First-principles data

At the LAK on r2SCAN geometries level, an O atom (bonded to 1 In, 1 Ga and 1 Zn; 2.68 Å from the defect) at an O vacancy holding two H (charge +2; as one H on metal and a hydroxyl; the missing O was bonded to 1 Ga and 2 Zn; nearest metals Ga at 2.1 Å, Zn at 2.2 Å, Zn at 2.5 Å, Zn at 3.3 Å and Ga at 3.9 Å) in low-density amorphous InGaZnO4 (5.53 g/cm³) (remark: such values missed their lab check; a learned potential made the glass) shows a ¹⁷O NMR quadrupolar coupling parameter C_Q of 4.25 MHz.